Calculations on ZrTaW2Si8 in C222 with SCAN (remark: doubtful: it includes the strain energy of another functional's geometry) yield an E_f of -0.26 eV per atom.
With SevenNet-0 (machine-learned potential), we obtain for Ba2TiTaO6 in P4/mmm a volume per atom of 13.7 Å3/atom.
Calculations on the (101) surface plane of KFe2As2 in I4/mmm (slab thickness = 3.6 Å) with DFT (PBEsol) yield a mean nearest-neighbour distance of 2.505 angstrom, a slab thickness d between the centres of the outermost atoms of 2.661 angstrom and a closest atom–atom distance of 2.298 angstrom.
With EAM (force field), we obtain for AgPt in P4/mmm a volume per atom of 15.3 Å3/atom.
Calculations on a (100)-oriented film of ScIn3Te4 (roughly 8 Å in thickness, outermost Te sites occupied by Se) with rSCAN yield an ionization potential of 5.69 eV.
Calculations on the (100) surface plane of Li3AgCl3Br in I4mm (slab thickness = 7.8 Å) with DFT (PBE) yield a γ_surf of 0.12 J m⁻².
Calculations on a neutral S vacancy (VS) (site 1 of 2) in Hf2S2SeTe in Pm (24 atoms/cell) with rev-vdW-DF2 yield a DOS near EF (about ±0.4 eV) of 0.378 states/eV per atom.
With HSE06@PBE, we obtain for W substituting for Mo in a sheet of MoS2 (1 in 12) a conduction band minimum below the vacuum level of 3.71 eV.